DFT results

Crystal; Space group; experimental value; Method; Result
CoPt; Pmma; CoPt (P4/mmm): density 15.5 g/cm³ (equiatomic permanent-magnet alloy); r2SCAN; "crystal density 15.79 g/cc; energy above the lowest-energy combination of other phases 6 meV/atom; cohesive energy (E_coh) 5.34 eV atom⁻¹; D(E_F) 0.66 per eV per atom"
NbMoAl6; Cmmm, no. 65; -; r2SCAN; "crystal density 4.76 g/cc; energy above the lowest-energy combination of other phases 28 meV/atom; cohesive energy (E_coh) 4.59 eV atom⁻¹; D(E_F) 0.35 per eV per atom"
Ag15GaRhSn7Se8S16; P1, no. 1; -; r²SCAN+rVV10; "crystal density 5.28 g/cc; energy above the lowest-energy combination of other phases 92 meV/atom; cohesive energy (E_coh) 3.44 eV atom⁻¹"
Hf4C3N; Pm-3m; -; r2SCAN; "crystal density 12.93 g/cc; energy above the lowest-energy combination of other phases 2 meV/atom; cohesive energy (E_coh) 7.98 eV atom⁻¹; D(E_F) 0.16 per eV per atom"
DyAu2Al2; P4/nmm, no. 129; -; r2SCAN; "crystal density 10.47 g/cc; energy above the lowest-energy combination of other phases -23 meV/atom; D(E_F) 0.40 per eV per atom"
V4CoNi3Cu4; P-1, no. 2; -; r2SCAN; "crystal density 8.20 g/cc; D(E_F) 0.723 per eV per atom"
Bi4Nb10TcTeO36; P1, no. 1; -; r2SCAN; "crystal density 6.32 g/cc; energy above the lowest-energy combination of other phases 14 meV/atom; cohesive energy (E_coh) 5.93 eV atom⁻¹"
N-phase sodium metaniobate; -; NaNbO3 (orthorhombic, Pbcm): density 4.55 g/cm³; PBEsol; "crystal density 4.56 g/cc; energy above the lowest-energy combination of other phases -45 meV/atom"
Ac2Te2O7; Fd-3m; -; r2SCAN; "crystal density 7.69 g/cc; energy above the lowest-energy combination of other phases 220 meV/atom; cohesive energy (E_coh) 5.05 eV atom⁻¹"
KSc4As3Te2; R-3m, no. 166; -; r2SCAN; "crystal density 4.71 g/cc; energy above the lowest-energy combination of other phases 45 meV/atom; cohesive energy (E_coh) 4.52 eV atom⁻¹; D(E_F) 0.09 per eV per atom"
BaZrP2; I4/mcm, no. 140; -; r2SCAN; "crystal density 4.40 g/cc; energy above the lowest-energy combination of other phases 302 meV/atom; cohesive energy (E_coh) 4.72 eV atom⁻¹"
TlBaBiTeO6; P4/nmm, no. 129; -; r²SCAN+rVV10; "crystal density 8.43 g/cc; energy above the lowest-energy combination of other phases 1 meV/atom; cohesive energy (E_coh) 4.34 eV atom⁻¹"